Titanium replacing silicon at the intrinsic stacking fault on the (111) plane in Si (silicon) (space group Fd-3m) (charge 0, relative to its site in the bulk) was studied in HSE06 on r2SCAN geometries (VASP) (remark: not checked against measurements), where its site energy (0.4 Å from the fault's middle, in hexagonal stacking) equals -0.084 eV and its site energy (2.8 Å from the fault's middle, in hexagonal stacking) equals -0.046 eV. Arsenic occupying the carbon site at a single Shockley fault with (3,1) stacking on the (0001) plane of SiC (silicon carbide) (space group P63mc) (4H polytype, Zhdanov numbers counted towards the Si face, charge +1, relative to its cubic site in the bulk on the polar fault's lower-energy side) was studied in PBEsol on rescaled r2SCAN geometries (VASP) (remark: not checked against measurements; uncertain by about 0.005 eV from the potential step across the fault), where its site energy (0.9 Å from the fault's middle towards the cation face, in cubic stacking) equals 0.108 eV, its site energy (1.6 Å from the fault's middle towards the anion face, in cubic stacking) equals 0.012 eV and its site energy (4.1 Å from the fault's middle towards the anion face, in hexagonal stacking) equals 0.012 eV. Li interstitial at the (111) coherent twin boundary in GaAs (gallium arsenide) (space group F-43m) (a rotation twin, charge +1, relative to its lowest site in the bulk on the polar fault's lower-energy side) was studied in PBEsol on rescaled r2SCAN geometries (VASP) (remark: not checked against measurements; uncertain by about 0.005 eV from the potential step across the fault), where its site energy (0.0 Å from the fault's middle, beside 3 As and 3 Ga) equals -0.044 eV. Within HSE06 on r2SCAN geometries (VASP), Li interstitial at the (111) coherent twin boundary in Ge (germanium) (space group Fd-3m) (charge +1, relative to its lowest site in the bulk) (remark: not checked against measurements; the reference site may not be converged) is found to have a site energy (0.0 Å from the fault's middle, beside 6 Ge) of -0.085 eV.